Calculated properties

When tin substituting for aluminum at the 180-degree domain wall on (10$\bar{1}$0) in wurtzite AlN (inversion boundary IDB* with zigzag structure, defect with q = +1, periodic wall area 93 Å² per defect) is calculated with r2SCAN+rVV10 (remark: not checked against measurements; uncorrected for its images' field, which can attract the wall), the defect–domain-wall binding energy (positive = attractive) is 0.015 eV and the absolute energy difference between the two domains is 0.000 eV.
When dissociative electron attachment to gas-phase Al(SiH3)Cl2 producing AlCl2⁻ and SiH3 is calculated with CCSD(T)//ωB97X-D3(BJ) (remark: not checked against measurements), the thermodynamic threshold (T = 0 K) is 0.69 eV.
When the gas-phase dissociative ionization e⁻ + SnH(OH)2 → Sn(OH)2 + H⁺ + 2 e⁻ is calculated with r2SCAN-D4//ωB97X-D3(BJ) (remark: not checked against measurements), the thermodynamic threshold (T = 0 K) is 14.62 eV.
When the gas-phase reaction CrO2Cl2 + NH3 → CrO2Cl(NH2) + HCl is calculated with ωB97M-V//PBE0-D3(BJ) (remark: not checked against measurements), the reaction enthalpy ΔH$_r$ at T = 298 K is 17.1 kJ/mol, the ΔG$_{rxn}$ at 298 K and 1 bar is 18 kJ/mol, the ΔG$_{rxn}$ at 500 K and 1 bar is 17 kJ/mol and the ΔG$_{rxn}$ at 700 K and 1 bar is 16 kJ/mol.
We ran transition-state theory on RPBE//r2SCAN+rVV10 on the reaction In(CH3)3(g) → In(CH3)2* + CH3* (dissociative adsorption) at two atoms of one trimer (bare As and bare As) on bare (111)B face of GaAs reconstructed with 2×2 periodicity (1.66 nm² surface cell) (remark: r2SCAN+rVV10 missed its lab check on barriers) and found that its log₁₀ of the rate of crossing the barrier from the gas, per free site, in s⁻¹, at p = 1 Torr and T = 400 °C is -12.9, its log₁₀ of the rate of crossing the barrier from the gas, per free site, in s⁻¹, at p = 1 Torr and T = 550 °C is -10.4 and its log₁₀ of the rate of crossing the barrier from the gas, per free site, in s⁻¹, at p = 1 Torr and T = 700 °C is -8.7.
When the gas-phase reaction GaMe2Et → GaMeEt + Me is calculated with r2SCAN-D4//PBE0-D3(BJ) (remark: not checked against measurements), the enthalpy of bond dissociation at 298 K is 291.4 kJ/mol.
When the reaction O-W(NtBu)2(NMe2)* + H2O → O-W(NtBu)2(OH)* + HNMe2 (co-reactant's ligand exchange; following O-H* + W(NtBu)2(NMe2)2 → O-W(NtBu)2(NMe2)* + HNMe2; the grafted W is bonded to one O of the surface) on α-cristobalite SiO$_2$(101) terminated by 4.9 non-geminal single silanol groups per nm² (1.63 nm² surface cell) is calculated with r2SCAN+rVV10 (remark: this method missed its lab check on barriers), the activation barrier from the adsorbed state is 0.52 eV, the E$_{TS}$ − E(separated reactants) is -0.24 eV, the barrier for the back reaction of the adsorbed products is 0.60 eV and the overall activation energy, largest rise from any state to a later one, with desorption included is 0.92 eV.
We ran r2SCAN-D4//ωB97X-D3(BJ) on the gas-phase dissociation Ru(dmae)2 → Ru(dmae) + dmae (dmae: 2-dimethylaminoethoxo) (remark: not checked against measurements; a ground state's spin is unsure) and found that its bond cleavage energy at 0 K is 4.89 eV.
When the etch step (*N)SiF3 + H2O(g) → *NH + SiF3(OH)(g) (H2O breaking the last Si-N back bond; once the site has reacted with 2 HF; the site also has a dative bond to *NH2) on non-crystalline Si$_3$N$_4$ with surface concentrations [NH$_2$] = 4.3 nm⁻² and [NH] = 4.3 nm⁻² (attack on the 1.73 Å bond of Si, initially 1.61, 1.61 and 1.63 Å from its three F neighbours and 1.73 and 2.15 Å from its two N neighbours, 1.16 nm² slab cell) is calculated with r2SCAN+rVV10 (remark: its edge-sharing tetrahedra may be unusually reactive; one patch of a glass that a learned potential made; one site of one small amorphous model; the surface is metastable, as it has a lower form), the length of the new nitrogen–hydrogen bond in the reaction product is 1.02 Å.
We ran r2SCAN with semicore states on a Zn atom (bonded to 4 O at 1.86 to 2.06 Å) in amorphous oxide with a metal composition of In:Ga:Zn = 1:1:2 (undefected host, quenched structure no. 6) (remark: such values missed their lab check; a learned potential made the glass) and found that its QCC C_Q for Zn-67 is -27.3 MHz.
We ran HSE06 ΔSCF on r2SCAN+rVV10 geometries on a C atom (bonded to O and Ru; one of 3 alike) of gaseous tricarbonyl(1,3-cyclohexadiene)ruthenium (Ru(chd)(CO)3) (isolated molecule) (remark: its lab check passed, but lacked some of these elements) and found that its C 1s XPS binding energy on the vacuum scale with single-line experimental calibration is 293.46 eV and its C 1s binding energy shift relative to C bonded to 4 H in gas-phase CH$_4$ is 2.62 eV.
We ran RPBE//rev-vdW-DF2 on the reaction cyclo[C(CH2CH3)(SiH3)CHCHCHCH]* → (EtCp)* + SiH3* on Si-terminated IrSi(011) (axes b < a < c) (remark: a much lower path may exist; it probably has a faster way to split; further bonds break past the saddle) and found that its activation energy (E$_a$) relative to the adsorbed reactant state is 0.62 eV and its apparent activation energy relative to the gas-phase reactant is 0.50 eV.
We ran RPBE on rescaled r2SCAN geometries on a self-supporting film (orientation (100), thickness 2.96 nm) of NTi (Fm$\bar{3}$m, cubic) (14 monolayers) (remark: this method missed its lab check on elements' work functions) and found that its Φ is 2.76 eV.
When CH$_3$OH(a) → CH$_3$O(a) + H(a) on the Rh(111) facet is calculated with RPBE//rev-vdW-DF2 (remark: not checked against measurements), the ΔE$_r$ (each adsorbed species calculated separately) is 0.04 eV.
We ran r2SCAN+rVV10 with PBEsol's Born charges and ε∞ on Sr$_5$Ti$_4$O$_{13}$ in the Ruddlesden-Popper structure ((001) film at +2% biaxial strain, space group Cmc21, the ideal Ruddlesden-Popper cell's axes a ≤ b, single domain at 0 K and fixed strain) (remark: this method missed its lab check; the cell is polar, so this may be a frozen ferroelectric's response) and found that its avg. static dielectric constant κ is 68.1, its out-of-plane static dielectric constant is 34.6, its static relative permittivity along the a axis is 84.8, its static permittivity in the b direction is 84.8 and its static k value in the c direction is 34.6.
We ran detailed balance with unit sticking on rev-vdW-DF2 on SiCl$_3$CH$_3$ on Si-terminated tetragonal WSi$_2$(112) (remark: this method missed its lab check on binding energies) and found that its base-10 logarithm of the desorption rate constant in s⁻¹ at 200 °C is 12.0, its base-10 logarithm of the desorption rate constant in s⁻¹ at 300 °C is 12.6 and its base-10 logarithm of the desorption rate constant in s⁻¹ at 400 °C is 13.0.
When the gas-phase dissociative ionization e⁻ + Ru(acac)2(CO) → Ru(acac)(CO) + acac⁺ (rearranged) + 2 e⁻ (acac: acetylacetonato) is calculated with r2SCAN-D4//ωB97X-D3(BJ) (remark: not checked against measurements), the thermodynamic threshold (T = 0 K) is 12.29 eV.
We ran DD-RSH-CAM on N incorporated on the O sublattice (NO) in Al$_5$O$_{12}$Y$_3$ garnet (remark: the host's gap may be too wide; this method missed its lab check) and found that its E(4+/1+) - E$_{VBM}$ is 2.88 eV, its E$_{CBM}$ - E(4+/1+) is 5.21 eV, its E(1+/0) - E$_{VBM}$ is 2.92 eV, its E$_{CBM}$ - E(1+/0) is 5.17 eV, its E(0/1-) - E$_{VBM}$ is 4.08 eV and its E$_{CBM}$ - E(0/1-) is 4.01 eV.
We ran optB88-vdW//rev-vdW-DF2 on SiF3CH3 adsorbed on Ir(111) (remark: the same calculation in rev-vdW-DF2 missed its lab check on binding energies) and found that its Gibbs free energy change on adsorption (harmonic) at 200 °C and 10 Pa is 0.73 eV, its Gibbs free energy change on adsorption (harmonic) at 300 °C and 10 Pa is 0.95 eV and its Gibbs free energy change on adsorption (harmonic) at 400 °C and 10 Pa is 1.17 eV.
We ran rev-vdW-DF2 on CH3CC adsorbed on Al-terminated θ-CuAl2(001) (remark: the surface itself rearranges) and found that its Bader net charge Q$_{ads}$ is -2.41 e, its Δφ on adsorption at 1.46 nm² per adsorbate is -0.08 eV and its top harmonic vibrational frequency of the adsorbed species is 2980 cm-1.
When Mg at the bcc Mo Σ9 (114)[1$\bar{1}$0] symmetric tilt GB (0.84 nm² per solute atom) is calculated with DFT-PBEsol (remark: only its sign in r2SCAN was checked against measurements), the free-surface minus interface segregation energy per solute atom (Rice-Wang, negative = embrittling), with the most stable site on either fracture surface is -1.06 eV.
When an O atom (neighbours Zn at 1.92 Å (which has 4 O), In at 2.03 Å (6 O), In at 2.13 Å (6 O); 3.4 Å from the defect) at an O vacancy (charge 0; the missing O was bonded to 2 In and 2 Zn; nearest metals In at 1.3 Å, In at 1.8 Å, Zn at 2.3 Å, Zn at 2.7 Å and Ga at 3.5 Å) in amorphous oxide with a metal composition of In:Ga:Zn = 2:1:1 (spectral broadening 1 eV, measured ZnO peak used as the energy calibration standard) is calculated with LAK with a full core hole on r2SCAN geometries (remark: not checked against measurements; a learned potential made the glass; includes a lasting rearrangement of the glass), the O K-edge absorption cross section at the 1st of 3 peaks is 0.96 Mb, the O K-edge XAS intensity at the top of peak 2 of 3 (as a cross section) is 0.80 Mb and the oxygen K-edge X-ray absorption cross section at peak 3 of 3 is 0.36 Mb.
We ran r2SCAN-D4//ωB97X-D3(BJ) on neutral loss of CO on electron ionization of gaseous MnI(CO)$_2$ (products: MnI(CO)⁺ + CO + 2 e⁻) (remark: not checked against measurements) and found that its thermodynamic threshold (T = 0 K) is 8.24 eV.
When oxygen vacancy in amorphous InGaZnO$_4$ (cooling rate 3 K/ps) (independent structural model 6 with 168 atoms) is calculated with DFT-r2SCAN (remark: a learned potential made the glass; not checked against measurements), the migration energy for long-range transport measured from the global-minimum site, charge state +2 is 1.37 eV.